Simulation summary

In₄TlI₅ (R3̄m, rhombohedral), neutral I monovacancy (V_I) (site 3 of 3), supercell size: 30 atoms, reference: pure elements by r2SCAN → energy of formation 2.92 eV
NiCo₈B₂Si₄ (I4̄2m, tetragonal), neutral Co on the B site (Co_B), supercell size: 30 atoms, reference: pure elements by PBEsol → energy of formation 3.48 eV
Y3In3Ga2N8 (Pm), neutral Y-on-In antisite (site 1 of 3), 32-atom cell, from the pure elements by HSE06 (remark: doubtful: it includes the strain energy of another functional's geometry) → energy of formation -3.23 eV
Ga6N2PAs3 (P1), neutral O interstitial, 24-atom cell, from the pure elements by r2SCAN → energy of formation -1.61 eV
VTi₄ZrN₆ (P1, triclinic), neutral vanadium on the Ti site (site 4 of 4), supercell size: 36 atoms, reference: pure elements by PBEsol → energy of formation 1.48 eV
MoLa₂MgO₆ (R3̄, rhombohedral), neutral O monovacancy (V_O), supercell size: 30 atoms, reference: pure elements by r2SCAN → energy of formation 5.32 eV
TiTa₂Si₃C₆ (P3m1, trigonal), neutral Ti on the Ta site (Ti_Ta) (site 1 of 2), supercell size: 36 atoms, reference: pure elements by HSE06 (remark: doubtful: it includes the strain energy of another functional's geometry) → energy of formation -0.68 eV
SnGe6Si (Cm), neutral Si vacancy (next to 4 Ge), 48-atom cell, from the pure elements by PBEsol (remark: doubtful: it relaxed to a cell whose proportions differ from the given one's by over 8%) → energy of formation 1.98 eV
VBa₂N₃ (Cmcm, orthorhombic), neutral Ba monovacancy (v_Ba), supercell size: 36 atoms, reference: pure elements by r2SCAN → energy of formation 4.72 eV
CuNiCo (P4mm, tetragonal), neutral Co monovacancy (V_Co) (next to 4 Co and 8 Cu), supercell size: 54 atoms, reference: pure elements by r2SCAN → energy of formation 1.45 eV
Ga₃NPAs (P3m1, trigonal), neutral As self-interstitial (Asᵢ), supercell size: 36 atoms, reference: pure elements by AM05 (remark: doubtful: it includes the strain energy of another functional's geometry) → energy of formation -0.30 eV
ordered In₀.₆₂₅Ga₀.₃₇₅Te (I4/mmm, tetragonal), neutral Ga on the Te site (Ga_Te) (next to 1 Ga and 5 In), supercell size: 32 atoms, reference: pure elements by r2SCAN → energy of formation 1.05 eV
BiCs₂F₆ (P3̄m1, trigonal), neutral F self-interstitial (Fᵢ), supercell size: 27 atoms, reference: pure elements by SevenNet-l3i5 (machine-learned potential) → energy of formation -1.11 eV
Au₁₂Ba (C2/m, monoclinic), neutral Au monovacancy (V_Au) (site 2 of 6), 26-atom host supercell, Au-rich regime by PBEsol → energy of formation 0.88 eV
K2LiAlH6 (Fm-3m), neutral Li vacancy, 40-atom cell, from the pure elements by PBEsol → energy of formation 2.70 eV
Pt₃Cs₂Te₄ (Fmmm, orthorhombic), neutral O interstitial (Oᵢ), supercell size: 36 atoms, reference: pure elements by r2SCAN → energy of formation -0.31 eV
LaGe₂NbO₈ (I4̄, tetragonal), neutral Ge monovacancy (V_Ge) (site 2 of 2), supercell size: 60 atoms, reference: pure elements by HSE06 (remark: doubtful: it includes the strain energy of another functional's geometry) → energy of formation 8.77 eV
AlCuPtTi (F4̄3m, cubic), neutral H interstitial (Hᵢ), supercell size: 32 atoms, reference: pure elements by PBEsol → energy of formation 0.43 eV
Hf2TiPt9 (P4/mmm), neutral Pt-on-Hf antisite, 48-atom cell, from the pure elements by r2SCAN (remark: doubtful) → energy of formation 4.12 eV
AgRb₅Sb₂ (R3̄m, rhombohedral), neutral Sb monovacancy (V_Sb), supercell size: 32 atoms, reference: pure elements by HSE06 (remark: doubtful: it includes the strain energy of another functional's geometry) → energy of formation 3.08 eV
Pt₃Np (P6₃/mmc, hexagonal), neutral Np monovacancy (V_Np) (site 1 of 2), 32-atom host supercell, Np-rich regime by PBEsol → energy of formation 3.76 eV
AlTa₂ZrC₂ (P6₃/mmc, hexagonal), neutral C monovacancy (V_C), supercell size: 48 atoms, reference: pure elements by PBEsol → energy of formation 2.33 eV
HgZnSSe (R3m), neutral Zn vacancy, 28-atom cell, from the pure elements by PBEsol → energy of formation 2.39 eV
Hf2Sn2S3Se5 (P3m1), neutral Hf interstitial, 36-atom cell, from the pure elements by PBEsol (remark: doubtful: it includes the strain energy of another functional's geometry) → energy of formation -3.03 eV